Task: estimate the LAK on r2SCAN geometries result for an H atom (of a hydroxyl; nearest O at 0.978 and 1.99 Å; its O has Zn at 1.96 Å (which has 4 O), Zn at 1.96 Å (4 O), Zn at 2.19 Å (5 O)) at interstitial H (charge +1; as a hydroxyl; nearest metals Zn at 2.4 Å, Zn at 2.5 Å, Zn at 2.5 Å, In at 2.6 Å and In at 3.0 Å) in amorphous In-Ga-Zn oxide (In:Ga:Zn = 2:1:2) (remark: such values missed their lab check, which had only other elements; a learned potential made the glass; includes a lasting rearrangement of the glass).
Answer: ²H NMR quadrupolar coupling parameter C_Q 0.255 MHz and electric field gradient asymmetry parameter 0.08

Q: What does HSE06 on r2SCAN geometries give for an H atom (of a hydroxyl; nearest O at 0.988 and 1.83 Å; its O has In at 2.12 Å (which has 5 O), In at 2.19 Å (6 O)) at interstitial H (charge +1; as a hydroxyl; nearest metals In at 2.5 Å, In at 2.6 Å, In at 2.7 Å, In at 2.8 Å and In at 3.0 Å) in In₂O₃ (amorphous) (remark: such values missed their lab check, which had only other elements; a learned potential made the glass)?
A: The ²H NMR quadrupolar coupling parameter C_Q is 0.225 MHz and the electric field gradient asymmetry parameter is 0.04.

Q: What does r²SCAN give for an H atom (of a hydroxyl; nearest O at 1.026 and 1.53 Å; its O has Zn at 1.98 Å (which has 4 O), Zn at 2.12 Å (5 O), In at 2.21 Å (6 O)) at interstitial H (charge +1; as a hydroxyl; nearest metals Zn at 2.5 Å, Zn at 2.5 Å, In at 2.7 Å, In at 2.7 Å and In at 2.8 Å) in non-crystalline In-Zn oxide of metal composition In:Zn = 5:1 (remark: such values missed their lab check, which had only other elements; a learned potential made the glass)?
A: The ²H NMR quadrupolar coupling parameter C_Q is 0.139 MHz and the electric field gradient asymmetry parameter is 0.05.

Q: What does LAK on r2SCAN geometries give for an H atom (neighbours Ga at 1.68 Å (which has 4 O), Zn at 1.86 Å (4 O); nearest O at 2.44 and 2.47 Å) at interstitial H (charge -1; as H on metal; nearest metals Ga at 1.7 Å, Zn at 1.9 Å, Zn at 2.6 Å, Ga at 3.1 Å and Ga at 3.3 Å) in In-Ga-Zn oxide (amorphous, 1:4:1 metal atomic ratio) (remark: such values missed their lab check, which had only other elements; a learned potential made the glass; usually not the lowest form at this charge)?
A: The ²H NMR quadrupolar coupling parameter C_Q is 0.043 MHz and the electric field gradient asymmetry parameter is 0.53.

Q: What does HSE06 on r2SCAN geometries give for an H atom (neighbours Zn at 1.67 Å (which has 3 O), In at 1.87 Å (5 O); nearest O at 2.31 and 2.60 Å) at an O vacancy with one H 4.0 Å away (charge -1; as H on metal; the missing O was bonded to 2 In and 2 Zn; the metals nearest to the vacant site are In at 1.3 Å, In at 1.7 Å, In at 2.8 Å, Zn at 3.8 Å and Ga at 3.8 Å) in In-Ga-Zn oxide (amorphous, 3:1:2 metal atomic ratio) (remark: such values missed their lab check, which had only other elements; a learned potential made the glass; metals trap two of the electrons, and in HSE06 such forms are almost never as stable as charge +1)?
A: The ²H NMR quadrupolar coupling parameter C_Q is 0.079 MHz and the electric field gradient asymmetry parameter is 0.16.

Q: What does r²SCAN give for an H atom (neighbours Ga at 1.65 Å (which has 3 O), Zn at 1.78 Å (3 O); nearest O at 2.78 and 2.88 Å) at an O vacancy holding one H (charge +1; as H on metal; the missing O was bonded to 2 Ga and 1 Zn; nearest metals Zn at 1.9 Å, Ga at 2.0 Å, Ga at 3.1 Å, Zn at 3.3 Å and Zn at 3.5 Å) in non-crystalline Ga-Zn oxide of metal composition Ga:Zn = 1:1 (remark: such values missed their lab check, which had only other elements; a learned potential made the glass)?
A: The ²H NMR quadrupolar coupling parameter C_Q is 0.071 MHz and the electric field gradient asymmetry parameter is 0.23.

Task: estimate the r²SCAN result for an H atom (of a hydroxyl; nearest O at 0.987 and 1.74 Å; its O has Ga at 1.84 Å (which has 4 O), Zn at 1.89 Å (4 O)) at interstitial H (charge +1; as a hydroxyl; nearest metals Zn at 2.4 Å, Ga at 2.5 Å, Ga at 2.8 Å, Ga at 2.8 Å and Ga at 2.9 Å) in non-crystalline Ga-Zn oxide of metal composition Ga:Zn = 2:1 (remark: such values missed their lab check, which had only other elements; a learned potential made the glass; includes a lasting rearrangement of the glass).
Answer: ²H NMR quadrupolar coupling parameter C_Q 0.223 MHz and electric field gradient asymmetry parameter 0.11

Q: What does LAK on r2SCAN geometries give for an H atom (neighbours In at 1.89 Å (which has 5 O), In at 2.20 Å (5 O); nearest O at 2.53 and 2.66 Å) at interstitial H (charge -1; as H on metal; nearest metals In at 1.9 Å, In at 2.2 Å, Ga at 2.8 Å, Zn at 2.9 Å and In at 2.9 Å) in In-Ga-Zn oxide (amorphous, 3:1:1 metal atomic ratio) (remark: such values missed their lab check, which had only other elements; a learned potential made the glass; usually not the lowest form at this charge)?
A: The ²H NMR quadrupolar coupling parameter C_Q is 0.033 MHz and the electric field gradient asymmetry parameter is 0.54.